{"compound": "BaRhPtGe2", "space_group": "No. 119", "method": "DFT (r2SCAN)", "density of states at the Fermi level with spin-orbit coupling [per eV per atom]": 0.43}
{"compound": "OsSi4As4", "space_group": "P1", "method": "DFT (r2SCAN)", "occupied As 4p band centre relative to the VBM [eV]": -3.73}
{"compound": "La2MgPt2Al3", "space_group": "No. 8", "method": "DFT (r2SCAN)", "number of electrons in occupied 3p states per Al atom": 2.2, "occupied Al 3p band center relative to the Fermi level [eV]": -2.71}
{"compound": "LaSc2S3", "space_group": "No. 164", "method": "DFT (r2SCAN)", "Im ε_inter at ħω = 3 eV": 1.6, "Im ε_inter at ħω = 5 eV": 5.9}